First-principles data

(100) C₃Si₂W surface (space group No. 119), thickness t = 9.3 Å by r²SCAN -> electronic density of states near the Fermi level (within about 0.2 eV) 0.254 states/eV per atom
MgLa2 (space group Cmcm), (001) surface, 5.7 Å film by r²SCAN (remark: doubtful: the cells may differ in a second way, such as a distortion that only some of them made, so their differences needn't come from the stated change) -> electronic density of states near the Fermi level (within about 0.2 eV) 1.271 states/eV per atom
(11-20) GaHf₂Ni₄Zn surface (space group No. 164), thickness t = 10.1 Å by vdW-DF3-opt2 -> electronic density of states near the Fermi level (within about 0.2 eV) 0.648 states/eV per atom
(100) AlCaPt surface (space group No. 62), thickness t = 10.6 Å by r2SCAN+D3(BJ)-ATM+SOC (remark: doubtful) -> electronic density of states near the Fermi level (within about 0.2 eV) 0.566 states/eV per atom
(110) Ga₂RhSc₃ surface (space group No. 123), thickness t = 7.0 Å by optB88-vdW -> electronic density of states near the Fermi level (within about 0.2 eV) 1.008 states/eV per atom
GeLaRh, thin (11-20)-oriented layer, ~8 Å thick, indexed on the ordered crystal's axes by PBEsol -> electronic density of states near the Fermi level (within about 0.2 eV) 0.724 states/eV per atom
(100) Ge₂NiY surface (space group No. 63), thickness t = 10.1 Å by r²SCAN -> electronic density of states near the Fermi level (within about 0.2 eV) 0.527 states/eV per atom
Al₄NiSc₂Si₂ (space group No. 139) by r²SCAN -> electronic density of states near the Fermi level (within about 0.2 eV) 0.342 states/eV per atom
(010) GeNbPt surface (space group No. 62), thickness t = 7.9 Å by HSE06 -> electronic density of states near the Fermi level (within about 0.2 eV) 0.563 states/eV per atom
(100) Co₃Ga surface (space group No. 139), thickness t = 7.2 Å by HSE06 -> electronic density of states near the Fermi level (within about 0.2 eV) 0.201 states/eV per atom, spin polarisation near the Fermi level 14.73 %, largest atomic spin magnetic moment 2.069 Bohr magnetons
(010) In₄Sn₅ surface (space group No. 12), thickness t = 7.2 Å by PBEsol (remark: doubtful) -> electronic density of states near the Fermi level (within about 0.2 eV) 0.404 states/eV per atom
(100) OV surface (space group No. 129), thickness t = 4.2 Å by r²SCAN -> electronic density of states near the Fermi level (within about 0.2 eV) 0.858 states/eV per atom
(010) SSc₆Se₅ surface (space group No. 12), thickness t = 5.7 Å by LDA -> electronic density of states near the Fermi level (within about 0.2 eV) 0.647 states/eV per atom
Sc2SbSe (space group R-3m), (11-20) surface, 9.9 Å film by HSE06 -> electronic density of states near the Fermi level (within about 0.2 eV) 0.399 states/eV per atom
(110) Ga₅PtRh₄ surface (space group No. 123), thickness t = 4.1 Å by r²SCAN (remark: doubtful) -> electronic density of states near the Fermi level (within about 0.2 eV) 0.459 states/eV per atom
CoCuNiTi, thin (110)-oriented layer, thickness of about 8 Å, with substitution of the outermost Cu by Al by HSE06 -> electronic density of states near the Fermi level (within about 0.2 eV) 0.244 states/eV per atom
(001) NTi₃Zn₂ surface (space group No. 213), thickness t = 10.1 Å by HSE06 -> electronic density of states near the Fermi level (within about 0.2 eV) 0.601 states/eV per atom
VMoMnFeAl (space group R3m), (11-20) surface, 6.1 Å film by r²SCAN -> electronic density of states near the Fermi level (within about 0.2 eV) 0.915 states/eV per atom
L12 NbRu₃ by r2SCAN+D3(BJ) -> electronic density of states near the Fermi level (within about 0.2 eV) 1.014 states/eV per atom, average band velocity magnitude at E_F 5.228 10⁵ m/s
(100) Pt₂SnSr₂ surface (space group No. 15), thickness t = 9.8 Å by HISS (remark: doubtful) -> electronic density of states near the Fermi level (within about 0.2 eV) 0.279 states/eV per atom
(11-20) Al₃Rh surface (space group No. 194), thickness t = 10.6 Å by optB86b-vdW -> electronic density of states near the Fermi level (within about 0.2 eV) 0.299 states/eV per atom
(100) AsBa₂ surface (space group No. 139), thickness t = 12.3 Å by optB88-vdW -> electronic density of states near the Fermi level (within about 0.2 eV) 0.807 states/eV per atom
(10-10) Ag₅Cu₄ surface (space group No. 157), thickness t = 8.3 Å by r²SCAN (remark: doubtful) -> electronic density of states near the Fermi level (within about 0.2 eV) 0.262 states/eV per atom
HfTaSe2Te2 (space group P2/m), sheet, 3 layers by HSE06+D3(BJ) -> electronic density of states near the Fermi level (within about 0.2 eV) 0.371 states/eV per atom